{"compound": "amorphous multicomponent oxide with In, Ga and Zn cations in a mole ratio of 1:2:1", "system": "H atom (of a hydroxyl; nearest O at 0.977 and 2.11 Å; its O has Ga at 1.87 Å (which has 4 O), In at 2.21 Å (6 O), Zn at 2.30 Å (5 O)) at interstitial H (charge +1; as a hydroxyl; nearest metals Ga at 2.4 Å, Zn at 2.7 Å, In at 2.7 Å, Ga at 2.8 Å and In at 3.0 Å)", "method": "HSE06 on r2SCAN geometries", "remark": "such values missed their lab check, which had only other elements; a learned potential made the glass", "C_Q(²H) [MHz]": 0.262, "electric-field-gradient (EFG) asymmetry η": 0.06}
{"compound": "amorphous multicomponent oxide with In, Ga and Zn cations in a mole ratio of 2:3:1", "system": "O atom (neighbours Ga at 1.79 Å (which has 4 O), Ga at 2.00 Å (5 O), In at 2.13 Å (5 O); 2.48 Å from the defect) at interstitial H (charge -1; as H on metal; nearest metals Ga at 1.8 Å, In at 2.0 Å, Ga at 2.8 Å, Ga at 3.0 Å and Ga at 3.2 Å)", "method": "r2SCAN", "remark": "not checked against measurements; a learned potential made the glass; usually not the lowest form at this charge; without the cell's charged background, about 0.2 eV higher per unit of positive charge; with the core hole its sign may differ", "initial-state O 1s core-level binding energy shift relative to the O average in the defect-free film [eV]": -0.54, "O 1s binding energy shift without final-state effects, relative to the same atom in the absence of the defect [eV]": -0.57}